Simulation summary

Compound	Functional	Remark	Valence-band offset (film minus the substrate) [eV]	Conduction-band offset (film minus the substrate) [eV]
Pnnm RuP2(101) on R-3m LaCuO2(01-12)	r2SCAN+rVV10 with HSE06 band edges	-	1.77	-1.00
hexagonal Al5C3N(0001)/orthorhombic BaZnF4(010)	r2SCAN+rVV10 with HSE06 band edges	-	5.71	0.84
monoclinic Ta2O5(100)/rhombohedral MgTiO3(01-12)	r2SCAN+rVV10 with HSE06 band edges	-	0.65	0.07
monoclinic La2SiO5(010)/cubic TlBr(110)	r2SCAN+rVV10 with HSE06 band edges	-	-1.71	2.68
cubic ZnS(110)/tetragonal ZnSiAs2(110)	r2SCAN+rVV10	not checked against measurements	-1.33	0.05
cubic ZnTe(100)/tetragonal ZnSnSb2(100), fit 3	r2SCAN+rVV10 with HSE06 band edges	not checked against measurements	-0.53	1.15
P21/c As2S3(010) on Fm-3m Cs2PbCl6(110)	r2SCAN+rVV10 with HSE06 band edges	-	1.89	2.17
tetragonal ZnSnP2(110)/tetragonal AlGaAs2(112) [zincblende (110)], fit 3	r2SCAN+rVV10 with HSE06 band edges	not checked against measurements	-0.09	-0.13
cubic AlAs(110)/tetragonal CuInSe2(110), fit 2	r2SCAN+rVV10	this method missed its lab check	-0.66	0.99
trigonal La2O3(0001)/orthorhombic OsAs2(010)	r2SCAN+rVV10 with HSE06 band edges	-	-1.81	2.21
hexagonal GaN(11-20)/cubic MgAl2O4(111)	r2SCAN+rVV10 with HSE06 band edges	-	0.86	-3.21
F-43m TiPtSn(110) on Pn-3m Cu2O(110)	r2SCAN+rVV10 with HSE06 band edges	-	0.83	0.08
orthorhombic AlInN2(010) [wurtzite (10-10)]/rhombohedral CaSnO3(0001)	r2SCAN+rVV10 with HSE06 band edges	-	2.41	0.12
tetragonal AgInS2(101)/tetragonal MgSiAs2(101), fit 2	r2SCAN+rVV10 with dielectric-dependent hybrid r2SCAN band edges	this method missed its lab check	-0.03	-0.25
cubic YN(100)/tetragonal Ca2ZnN2(001)	r2SCAN+rVV10 with HSE06 band edges	-	0.04	-0.49
tetragonal CuAlS2(103)/tetragonal CuInS2(103)	HSE	not checked against measurements	-0.29	1.65
hexagonal K3Bi(10-11)/cubic MnO(100)	r2SCAN+rVV10 with HSE06 band edges	-	1.55	-1.29
trigonal HfS2(0001)/hexagonal MoS2(0001)	r2SCAN+rVV10 with HSE06 band edges	-	-1.12	-0.72
F-43m GaSb(110) on Imma Zn2SnO4(010) [spinel (110)]	r2SCAN+rVV10 with HSE06 band edges	-	2.58	0.38
rhombohedral AlF3(01-12)/monoclinic ScTaO4(010)	r2SCAN+rVV10 with HSE06 band edges	-	-2.92	2.04
tetragonal ZnP2(001)/cubic CdO(100)	r2SCAN+rVV10 with HSE06 band edges	-	0.99	2.24
F-43m ScPtSb(110) on P42/m PdS(101)	r2SCAN+rVV10 with HSE06 band edges	-	1.07	0.96
orthorhombic RuAl2(111)/tetragonal HgCdTe2(100) [zincblende (110)]	r2SCAN+rVV10 with HSE06 band edges	-	0.99	1.15
cubic CuBr(110)/tetragonal AgInS2(110)	r2SCAN+rVV10 with HSE06 band edges	this method missed its lab check	0.57	1.30